With PET-OMat-S (machine-learned potential), we obtain for IrTi<sub>2</sub>Zr (Ama2) (remark: doubtful: the cell and its end members may not have kept one structure) a mixing enthalpy with respect to Pm-3n Ti<sub>3</sub>Ir and Pm-3n Zr<sub>3</sub>Ir of 36.86 meV atom⁻¹.
Calculations on Ir<sub>2</sub>Ti<sub>3</sub>Zr<sub>3</sub> (R32) with DFT (PBEsol) (remark: doubtful: the cell and its end members may not have kept one structure) yield a mixing enthalpy with respect to Pm-3n Ti<sub>3</sub>Ir and Pm-3n Zr<sub>3</sub>Ir of 36.96 meV atom⁻¹.